compound, symmetry, system, functional, remark, result
Rb2TeSOF4, Cm, -, SevenNet-0 (machine-learned potential), -, V/N 21.2 Å3/atom
NaRbSe, P4/nmm, -, SCAN, -, calculated band gap 1.77 eV
Ta6NiPt3, Amm2, "+1.5% biaxial strain in the (100) plane, other dimensions held", DFT-PBEsol, -, mean NN distance 2.714 Å; distance from platinum to the closest atom in its first coordination shell 2.662 Å; d_max from Pt to its first coordination shell 3.314 Å
IrRhPt4Al4, C2/m, -, rev-vdW-DF2, -, density of states within about 0.4 eV of the Fermi energy 0.239 states/eV per atom
YTiP2, R-3m, -, DFT-PBEsol, -, compression modulus 117 GPa
LaTiPt2Ge2, P-3m1, -, DFT-PBEsol, -, V/N 18.7 Å3/atom
In4GeBi2S, I-42m, on the lattice of In4GeSb2S, DFT-PBEsol, without LO-TO splitting, top zone-centre optical mode 221 cm-1
Ag2ZnCd, I-4m2, on the lattice of Ag2ZnIn, DFT-PBEsol, doubtful, product of resistivity and electron mean free path along the c direction 9.086 10⁻¹⁶ Ω m²
Ca2HgI4, R-3m, -, rVV10, without LO-TO splitting, top zone-centre optical mode 223 cm-1
Pb2MgI6, P-31m, -, r²SCAN+D3(BJ), without LO-TO splitting, top zone-centre optical mode 188 cm-1
Nb2SiC, P63/mmc, on the lattice of Nb2GaC, rVV10, -, calculated band gap 0.00 eV
Rh3Cu6InSn2, C2/m, -, HISS, -, V/N 14.3 Å3/atom
BaSnZnSb2, Cmc21, -, DFT-PBEsol, -, min. optical phonon freq. at Γ (imag. as negative) 38.96 cm-1
Sr2IrCd, Cm, -, DFT (r2SCAN), -, ΔEf -0.20 eV/atom
Ba5SrZn2, I4/mmm, -, DFT-PBEsol, -, compression modulus 14 GPa
strontium telluride, Pm-3m, on the lattice of BaTe, vdW-DF3-opt2, without LO-TO splitting, top zone-centre optical mode 45 cm-1